aqueous conversion of [TeF(OH)3(H2O)] (distorted square pyramidal, singlet) to [TeF(OH)3] (seesaw, singlet), any H2O consumed or released counted as liquid water by r2SCAN-D4/SMD//B3LYP-D4 with no outer waters (remark: not checked against measurements) → ΔG° at 25 °C -10.0 kJ/mol
aqueous conversion of [As(C2H4NO2)(OH)5]⁻ (octahedral, singlet, ligand bound by 1 amine N) to [AsO2(C2H4NO2)(OH)]⁻ (tetrahedral, singlet, ligand bound by 1 amine N), balanced by liquid water; ligand, in any protonation state: glycinate by ωB97M-V/SMD//B3LYP-D4 with 12 explicit outer waters and a learned potential's vibrations (remark: not checked against measurements; unsure by about 10 kJ/mol) → ΔG° at 25 °C 1.0 kJ/mol